* BaNiAs in P-6m2, #187: HSE06 hybrid DFT lowest optical phonon at the zone centre (negative if imaginary) 96.40 cm⁻¹
* Mg2CuAlSe4 in I-42m, #121, -1.5% biaxial strain in the (100) plane: DFT (PBEsol) lowest optical phonon at the zone centre (negative if imaginary) 59.17 cm⁻¹
* Lu3GaN in Pm-3m, #221: vdW-DF2 lowest optical phonon at the zone centre (negative if imaginary) 89.34 cm⁻¹
* ordered Mg0.25Cd0.25Zn0.5Se in P3m1, #156: r2SCAN meta-GGA lowest optical phonon at the zone centre (negative if imaginary) 33.37 cm⁻¹, mean lattice thermal conductivity at 300 K 6.618 W/(m K), lattice thermal conductivity across the c axis at 300 K 7.564 W/(m K), lattice thermal conductivity along the c axis at 300 K 4.725 W/(m K), mean lattice thermal conductivity at 300 K with a single isotope of each element 6.871 W/(m K)